Within rev-vdW-DF2, CH3C(CH2)(CH3)N(ads) → CH3C(CH2)CH3(ads) + N(ads) on Mo3Si(110) (Si termination, Si precoverage 14.8 nm⁻²) (surface cell area 1.35 nm²) (remark: not checked against measurements; the surface itself rearranges; an adsorbed state may be short-lived; the layer rearranges into a higher form than its reference, and a lower one may exist; the layer rearranges into a lower form than its reference; the layer has a lower arrangement that the search missed) is found to have a ΔE_rxn (species adsorbed separately) of -0.37 eV.

Within DD-PBE0 on HSE06 geometries, substitutional selenium on the carbon site (Se_C) in 4H-carborundum (4H polytype, charge +1, spin 1/2, on the hexagonal site of C, about Cs symmetry, nucleus: Si with 4 C at 1.87 to 1.90 Å, 3.14 Å from the atom with the most spin, mean of 2 alike) is found to have an atomic spin population (Voronoi partitioning) of 0.014 electrons.

Within rev-vdW-DF2//r2SCAN+rVV10, the etch step (*Ge)SiHF2 → *GeF + SiHF(g) (SiHF leaving) on (111)-oriented germanium in which every top surface atom carries one H atom (1.25 nm² surface cell) (remark: r2SCAN+rVV10 missed its lab check on desorption) is found to have a reaction energy to separated products of 3.31 eV.

Within optB88-vdW//rev-vdW-DF2, the reaction Co(acac)2(g) + 16/3 O3(g) → Co(s) + 10 CO2(g) + 7 H2(g) (acac: acetylacetonate) (remark: this method missed its lab check, putting depositions too far uphill) is found to have an electronic energy of reaction of -37.67 eV, a reaction free energy ΔG(T = 200 °C, pi = 1 bar for each gas) of -45.24 eV, a reaction free energy ΔG(T = 300 °C, pi = 1 bar for each gas) of -46.58 eV and a reaction free energy ΔG(T = 400 °C, pi = 1 bar for each gas) of -47.93 eV.

Substitutional silver on the indium site (Ag_In) in In3AlAs4 [#215] (ordered alloy) was studied in r2SCAN+rVV10 with HSE06 band edges (remark: a further charge may be stable), where its most positive thermodynamically stable charge state equals 0.00 e.

Pd at a Σ = 11 (332)[1-10] symmetric tilt GB in body-centred cubic Mo (areal solute density 1/0.93 nm⁻²) was studied in RPBE (remark: the same calculation in r2SCAN missed its lab check), where its solute segregation energy to the lowest-energy site from a substitutional site in bulk Mo (negative if bound) equals -1.30 eV.

Within r2SCAN, InAs (F-43m) with Hf replacing 3.12% of the In atoms (5.6×10²⁰ cm⁻³) (periodically arranged neutral impurities, cell dimensions from r2SCAN+rVV10 for the undoped crystal, no spin-orbit interaction) (remark: not checked against measurements; the sampled k-points may miss some valleys; dopant states pin the Fermi level, so the carrier count is an estimate) is found to have an EF − E_CBM of 1.139 eV.

Within ωB97M-V//ωB97X-D3(BJ), the gas-phase dissociative electron attachment e⁻ + MoO2H(iPr-amd) → MoO2H⁻ + iPr-amd (iPr-amd: N,N'-diisopropylacetamidinato) (remark: not checked against measurements) is found to have a minimum energy thermochemically required for the reaction at 0 K of 2.27 eV.

Within r2SCAN, a Ga atom (bonded to 5 O; 3.87 Å from the defect) at interstitial H (charge +1; as a hydroxyl; nearest metals Ga at 2.4 Å, Ga at 2.5 Å, Ga at 2.9 Å, In at 3.0 Å and Ga at 3.1 Å) in amorphous In-Ga mixed oxide with a molar In-to-Ga ratio of 1:5 (remark: not checked against measurements; a learned potential made the glass; includes a lasting rearrangement of the glass; without the cell's charged background, about 0.2 eV higher per unit of positive charge; with the core hole its sign may differ) is found to have an initial-state ΔBE(Ga 1s) vs. the Ga mean in the defect-free film of 0.15 eV and a ΔEB(Ga 1s, initial state) with respect to the same site in the defect-free cell of 0.01 eV.

Within r2SCAN on HSE06 geometries, substitutional osmium on the titanium site (Os_Ti) in tetragonal strontium titanium oxide (charge -1, spin 1/2, about C4h symmetry, nucleus: O with 2 Ti at 1.94 to 1.98 Å and 2 Sr at 2.67 to 2.70 Å, 4.26 Å from the atom with the most spin, mean of 4 alike) (remark: some of the distortion may be the host's own; in a test radical the isotropic part was over 25% off the all-electron value) is found to have an isotropic hyperfine interaction with the oxygen-17 nucleus of -0.84 MHz and an anisotropic ¹⁷O hyperfine coupling constant b (A∥ = a + 2b) of -0.69 MHz.

Within rev-vdW-DF2, a single Bi adatom on bare NiAl(110) (remark: the same calculation in r2SCAN+rVV10 missed its lab check on barriers) is found to have an activation energy for adatom hopping along the easiest direction of 0.422 eV and a second-lowest directional hopping barrier for surface diffusion of 0.526 eV.

CoAl (cobalt monoaluminide) [#221] (stretched along [221], otherwise unconstrained) was studied in RPBE (remark: the same calculation in r2SCAN missed its lab check; in r2SCAN an instability sets in before the peak), where its tensile σ_ideal (first true-stress peak) equals 26.7 GPa.

Within DD-PBE0 on HSE06 geometries, Tc on Sn's site in rutile SnO2 [P42/mnm] (charge +1, spin 1, about C2h symmetry, nucleus: Sn with 6 O at 2.05 to 2.14 Å, 3.73 Å from the atom with the most spin, mean of 4 alike) (remark: the isotropic part lacks core polarization) is found to have a ¹¹⁹Sn isotropic hyperfine parameter of -35.2 MHz and an anisotropic ¹¹⁹Sn hyperfine coupling constant b (A∥ = a + 2b) of -2.78 MHz.

Within PBEsol, wurtzite GaN with Be on 12.5% of the cation sites and Ti on 12.5% of the cation sites (stress-free, one quasi-random Ga36Be6Ti6N48 cell, uniform polarization reversal through the layered hexagonal structure) (remark: not checked against measurements) is found to have an energy barrier to polarisation reversal, ΔEb of 317.5 meV per formula unit, an energy of the switched state relative to the initial state, with the dopant sites unchanged of 1.1 meV per formula unit and a spontaneous polarization Ps (half the switched charge along c) of 133.9 μC/cm².

Within harmonic transition-state theory on RPBE//rev-vdW-DF2, SiCl4(ads) → SiCl3(ads) + Cl(ads) on Si-terminated CoSi2(111) at an Cl precoverage of 9.0 nm⁻² (surface cell area 1.12 nm²) (remark: the surface itself rearranges; the barrier may be too high, as the path starts above the reactants' lowest state; the saddle has no imaginary mode on a rigid slab; the layer rearranges into a higher form than its reference, and a lower one may exist; may include a further rebuilding of the surface; the saddle is mainly another motion than the bond's breaking; may be too fast, as any rise to the separated fragments isn't counted; the reactant is unbound in this method, so this means little) is found to have a 200 °C forward rate constant, log10(k/s⁻¹) of -33.8, a 300 °C forward rate constant, log10(k/s⁻¹) of -25.8 and a 400 °C forward rate constant, log10(k/s⁻¹) of -20.2.

interstitial O near the interface of amorphous SiO2 on amorphous InGaZnO4 (model 2) (1.1 Å into the amorphous SiO2 from interface 2, bonded to 1 In + 1 O at charge +1, bonded to 3 In at charge -2) was studied in HSE06 (remark: one site in one model; the defect moves or rebonds away from this site; this method missed its lab check), where its 17O isotropic hyperfine interaction at the main spin-bearing atom, charge state -1 equals -42.1 MHz.